Computed values

r2SCAN+rVV10 gives the (100) face of MoNb2 [I4/mmm, No. 139] (8.0 Å thick) (remark: doubtful: it includes the strain energy of another functional's geometry) a surface energy γ of 3.21 J/m^2. SevenNet-0 (machine-learned potential) predicts that the (110) face of Ir2FeMg [Fm-3m, No. 225] (8.5 Å thick) has a surface energy γ of 1.46 J/m^2. r2SCAN meta-GGA gives the (100) face of high-pressure UO3 (10.4 Å thick) a surface energy γ of 0.74 J/m^2. HSE06 hybrid DFT gives the (100) surface of Mn3Pd7 [C2/m] (13.6 Å film) (remark: not the ground state; doubtful: it includes the strain energy of another functional's geometry) a surface energy γ of 1.48 J/m^2. r2SCAN meta-GGA gives the (11-20) face of ordered Cd0.4Hg0.6S0.4Te0.6 [R3m, No. 160] (6.6 Å thick) a surface energy γ of 0.21 J/m^2. rigid-ion Morse (force field) predicts that the (10-11) face of MgGeO3 ilmenite (12.3 Å thick) has a surface energy γ of 1.93 J/m^2. DFT (PBEsol) predicts that the (100) face of ordered Mg0.5Zn0.5Se [Pmn2_1, No. 31] (6.1 Å thick) has a surface energy γ of 0.48 J/m^2. HSE06 hybrid DFT gives the (010) face of Cu3Co [C2/m, No. 12] (3.7 Å thick) (remark: doubtful: it includes the strain energy of another functional's geometry) a surface energy γ of 1.51 J/m^2. BLYP gives the (010) face of Cu2NiRh [C2/m, No. 12] (7.7 Å thick) (remark: doubtful: it includes the strain energy of another functional's geometry) a surface energy γ of 1.56 J/m^2. optB88-vdW predicts that the (100) face of ordered ZnSn0.5Si0.5As2 [I-42m, No. 121] (14.2 Å thick) (remark: doubtful: it includes the strain energy of another functional's geometry) has a surface energy γ of 0.80 J/m^2. DFT (PBEsol) gives the (10-10) face of Nb2Ta2Hf [R-3m, No. 166] (10.9 Å thick) a surface energy γ of 2.56 J/m^2. MACE-MPA-0 (machine-learned potential) predicts that the (110) surface of Rb2Te5 [C2/m] (13.5 Å film) has a surface energy γ of 0.12 J/m^2. PET-MAD-S 1.6 (machine-learned potential) gives the (010) face of CuPtLa3 [C2/m, No. 12] (8.1 Å thick) a surface energy γ of 1.06 J/m^2. SCAN predicts that the (110) face of B2NP [Pmc2_1, No. 26] (5.0 Å thick) (remark: doubtful: it includes the strain energy of another functional's geometry) has a surface energy γ of -0.27 J/m^2. PET-OMat-S (machine-learned potential) gives the (001) face of InCo4S8 [F-43m, No. 216] (4.8 Å thick) a surface energy γ of 0.28 J/m^2. r2SCAN meta-GGA gives the (001) face of MoTa3 [P2_1/m, No. 11] (11.0 Å thick) a surface energy γ of 2.96 J/m^2. r2SCAN meta-GGA gives the (100) surface of SrIr2Si2 [I4/mmm] (4.1 Å film) a surface energy γ of 1.74 J/m^2. SCAN+rVV10 gives the (11-20) face of WPtSrO6 [P312, No. 149] (10.5 Å thick) (remark: doubtful: it includes the strain energy of another functional's geometry) a surface energy γ of 1.27 J/m^2. HSE06 hybrid DFT predicts that the (10-10) face of IrBaO3 [P6_3mc, No. 186] (4.9 Å thick) (remark: doubtful: it includes the strain energy of another functional's geometry) has a surface energy γ of 0.46 J/m^2. PET-OMat-S (machine-learned potential) predicts that the (100) face of Bi2MnMgS4Br2 [C2/m, No. 12] (12.5 Å thick) (remark: not the ground state) has a surface energy γ of 0.30 J/m^2. HSE12s gives the (100) face of CoV7 [I4/mmm, No. 139] (8.2 Å thick) (remark: doubtful: it includes the strain energy of another functional's geometry) a surface energy γ of 2.94 J/m^2. DFT (PBEsol) predicts that the (010) face of Ga2InAs2Sb [Cm, No. 8] (8.4 Å thick) has a surface energy γ of 0.56 J/m^2. DFT (PBEsol) gives the (110) face of YKFr2Br6 [Fm-3m, No. 225] (12.4 Å thick) a surface energy γ of 0.12 J/m^2. r2SCAN meta-GGA predicts that the (110) face of NbY4N5 [I4, No. 79] (10.6 Å thick) has a surface energy γ of 1.83 J/m^2. DFT-LDA predicts that the (010) surface of Au3Sn2 [Fdd2] (10.4 Å film) (remark: doubtful: it includes the strain energy of another functional's geometry) has a surface energy γ of 0.65 J/m^2. SG4 gives the (100) face of NbRuO4 [P-42_1m, No. 113] (4.8 Å thick) a surface energy γ of 1.41 J/m^2. SevenNet-l3i5 (machine-learned potential) predicts that the (010) surface of BaMg5Pt2 [Immm] (12.2 Å film) has a surface energy γ of 0.58 J/m^2. mBEEF gives the (100) face of GaSr2SbP [P2_1/m, No. 11] (7.0 Å thick) (remark: doubtful: it includes the strain energy of another functional's geometry) a surface energy γ of 0.30 J/m^2. DFT (PBEsol) predicts that the (110) face of CuZr2Hf [P4/mmm, No. 123] (8.9 Å thick) has a surface energy γ of 1.85 J/m^2. r2SCAN meta-GGA gives the (110) face of ZnRhSb [F-43m, No. 216] (8.6 Å thick) a surface energy γ of 1.00 J/m^2. SCAN gives the (010) face of ordered Mg0.5Zn0.5O [Pmc2_1, No. 26] (16.8 Å thick) (remark: doubtful: it includes the strain energy of another functional's geometry) a surface energy γ of 1.46 J/m^2. BEEF-vdW gives the (001) face of Pd2Co [Immm, No. 71] (16.2 Å thick) a surface energy γ of 1.60 J/m^2.